Calculated properties

Task: estimate the PBEsol on r²SCAN+rVV10 geometries result for a wurtzite Al₀.₆₇Sc₀.₃₃N(0001) film sandwiched between two Mo(110) electrodes under short-circuit boundary conditions (8 cation planes thick, ordered alloy with zigzag chains of the rarer cation, bcc Mo strained to fit the film, abrupt single-domain model, with Hf in place of all the outermost cations at its top interface, polarized toward the top interface) (remark: not checked against measurements).
Answer: change in conduction band offset at the top electrode relative to the stoichiometric interface -0.41 eV

Q: What does TASK on r²SCAN+rVV10 geometries give for a shorted capacitor of wurtzite Al0.67Sc0.33N (0001) between Ti-ended TiN(111) electrodes (8 cation planes thick, ordered alloy with zigzag chains of the rarer cation, rock-salt TiN strained to fit the film, single domain, with Mg in place of all the outermost cations at its top interface, polarized away from the top interface) (remark: not checked against measurements; the electrode is strained by up to 5.6%)?
A: The change in conduction band offset at the top electrode relative to the stoichiometric interface is 1.01 eV.

Task: estimate the RPBE on r²SCAN+rVV10 geometries result for (001)-oriented polar orthorhombic ZrO₂ (space group Pca2_1) between short-circuited (110)-oriented tungsten electrodes (8 cation planes thick, bcc W strained to fit the film, abrupt single-domain model, polarization counted from cubic fluorite, with 1/2 H added for each outermost cation at its top interface, polarized toward the top interface) (remark: not checked against measurements).
Answer: change in conduction band offset at the top electrode relative to the stoichiometric interface -0.18 eV

Q: What does RPBE on r²SCAN+rVV10 geometries give for (001)-oriented polar orthorhombic ZrO₂ (space group Pca2_1) between short-circuited (110)-oriented molybdenum electrodes (8 cation planes thick, bcc Mo strained to fit the film, abrupt single-domain model, polarization counted from cubic fluorite, with 1/2 O removed and 1/2 F added for each outermost cation at its top interface, polarized toward the top interface) (remark: not checked against measurements)?
A: The change in conduction band offset at the top electrode relative to the stoichiometric interface is 0.22 eV.

Task: estimate the RPBE on r²SCAN+rVV10 geometries result for a shorted capacitor of polar (Pca21) Hf0.5Zr0.5O2 (001) between Ti-ended TiN(111) electrodes (8 cation planes thick, ordered alloy, rock-salt TiN strained to fit the film, abrupt single-domain model, polarization counted from cubic fluorite, with La in place of all the outermost cations and 1/2 O removed for each outermost cation at its top interface, polarized toward the top interface) (remark: not checked against measurements; sensitive to spin; the reference film became distorted at an interface).
Answer: change in conduction band offset at the top electrode relative to the stoichiometric interface 0.55 eV

Q: What does r²SCAN+rVV10 give for a short-circuited TiN(111)/AlN(0001)/TiN(111) capacitor with a wurtzite film and Ti-terminated electrodes (8 cation planes thick, rock-salt TiN strained to fit the film, abrupt single-domain model, with 2/3 N added for each outermost cation at its top interface, polarized toward the top interface) (remark: not checked against measurements; sensitive to spin in the reference capacitor)?
A: The change in conduction band offset at the top electrode relative to the stoichiometric interface is 0.46 eV.

Q: What does LDA on r²SCAN+rVV10 geometries give for a slab of Pca2_1 Hf₀.₅Zr₀.₅O₂(111) in contact on both sides with the (111) surface of short-circuited platinum electrodes (6 cation planes thick, ordered alloy, fcc Pt strained to fit the film, abrupt single-domain model, polarization counted from cubic fluorite, with 1/2 O removed for each outermost cation at its top interface, polarized toward the top interface) (remark: not checked against measurements; an electrode reconstructed; an electrode reconstructed in the reference capacitor)?
A: The change in conduction band offset at the top electrode relative to the stoichiometric interface is -0.22 eV.

Q: What does PBEsol on r²SCAN+rVV10 geometries give for (001)-oriented polar orthorhombic Hf₀.₅Zr₀.₅O₂ (space group Pca2_1) between short-circuited (110)-oriented tungsten electrodes (8 cation planes thick, ordered alloy, bcc W strained to fit the film, abrupt single-domain model, polarization counted from cubic fluorite, with 1/2 H added for each outermost cation at its top interface, polarized toward the top interface) (remark: not checked against measurements)?
A: The change in conduction band offset at the top electrode relative to the stoichiometric interface is -0.14 eV.

Q: What does LDA on r²SCAN+rVV10 geometries give for a Pca2_1 Hf₀.₅Zr₀.₅O₂(001) ferroelectric capacitor with Si-terminated CoSi₂(001) electrodes under short-circuit boundary conditions (8 cation planes thick, ordered alloy, fluorite-type CoSi2 strained to fit the film, abrupt single-domain model, polarization counted from cubic fluorite, with 1/2 F added for each outermost cation at its top interface, polarized toward the top interface) (remark: not checked against measurements; the electrode is strained by up to 5.1%)?
A: The change in conduction band offset at the top electrode relative to the stoichiometric interface is 0.02 eV.